First-principles data

three-coordinate oxygen vacancy neighboring niobium and aluminum in HfO₂ at a relative chemical potential Δμ(O) of −4 eV by VASP (PBEsol, Makov-Payne) => thermal trap depth (1st electron) 1.55 eV, defect relaxation energy for the first captured electron 0.858 eV, vertical excitation energy of the first trapped electron to the conduction band edge 2.41 eV, correlation energy (U) 0.425 eV, Eb 0.828 eV